Simulation summary

| Crystal | Case | Theory | Remark | Result |
|---|---|---|---|---|
| clean Mo(110) | reaction MoCl5 → MoCl5* (between the inhibitors) at a full inhibitor layer of butylamine (bound by BuNH2 → C4H10N* + ½ H2; 5.9 per nm²), lateral cell area 1.54 nm², under 10 Pa of gas | transition-state theory on rev-vdW-DF2//r²SCAN+rVV10 | not checked against measurements; each molecule is taken to wait as the bound ion; from a constrained structure, not a true saddle; the adsorbed precursor is ionized, so this holds only at about one per cell; the inhibitors move aside, over an unknown barrier; the top may be a constrained point on the way into the layer; with estimated vibrations | log10 of the first-order rate constant for reaction of the adsorbed species, in s⁻¹, at 400 °C -6.1 |
| methylated amorphous SiO2 (a model of SiOCH), with 2.8 Si-CH3 and 1.4 OH per nm² | reaction [C4H12NSi]* + Ru(C6H6)(chd) → [C4H12NSi]Ru(C6H6)* + chd (Ru(C6H6)(chd) = (benzene)(1,3-cyclohexadiene)ruthenium) at a full inhibitor layer of bis(dimethylamino)dimethylsilane (bound by SiMe2(NMe2)2 + H* → SiC4H12N* + C2H7N; 0.7 per nm²), 1.45 nm² cell, gas at 10 Pa | transition-state theory on ωB97M-V//r²SCAN+rVV10 | not checked against measurements; from a constrained structure, not a true saddle; one patch of a glass that a learned potential made; the products lie above the transition state; the slab may have a lower form; with estimated vibrations | log10 of the first-order rate constant for reaction of the adsorbed species, in s⁻¹, at 250 °C -11.4 |
| pristine TiN(100) | reaction [C4H9S]* + MoOCl4 → Cl* + [C4H9S]MoOCl3* at a full inhibitor layer of butanethiol (bound by BuSH → C4H9S* + ½ H2; 5.6 per nm²), less one molecule per cell,, lateral cell area 1.78 nm², under 10 Pa of gas | transition-state theory on optB88-vdW//r²SCAN+rVV10 | not checked against measurements; from a constrained structure, not a true saddle; the adsorbed precursor is ionized, so this holds only at about one per cell; the reference layer relaxed to a lower form; the top may be a constrained point on the way into the layer; with estimated vibrations | log10 of the first-order rate constant for reaction of the adsorbed species, in s⁻¹, at 400 °C 7.7 |
| a-Si3N4 slab terminated by NH2 (4.3 nm⁻²) and NH (4.3 nm⁻²) | reaction N-H* + Ru(EtCp)(NC4H4) → N-Ru(NC4H4)* + EtCpH (Ru(EtCp)(NC4H4) = (ethylcyclopentadienyl)(pyrrolyl)ruthenium), lateral cell area 1.16 nm², under 10 Pa of gas | transition-state theory on ωB97M-V//r²SCAN+rVV10 | r2SCAN+rVV10 missed its lab check on sticking probabilities; its edge-sharing tetrahedra may be unusually reactive; one patch of a glass that a learned potential made; the slab has a lower form; with estimated vibrations | log10 of the first-order rate constant for reaction of the adsorbed species, in s⁻¹, at 250 °C -11.3 |